Simulation summary

HSE06 ΔSCF on r2SCAN+rVV10 geometries predicts that an O atom (bonded to C; accepting an H bond from O; one of 2 alike) of intact adsorbed W(CO)6 on hydroxylated m-HfO2(-111) with terminal and bridging OH coverages of 2.3 and 2.3 nm⁻² (coverage 0.76 per nm²) (remark: its lab check passed, but had no case like this; a bond of the surface opens) has a core-level O 1s binding energy (from the vacuum level of the adsorbate-free surface, calibrated to one measured line) of 538.34 eV and a core-level O 1s binding-energy shift (relative to the substrate's own line) of 3.15 eV.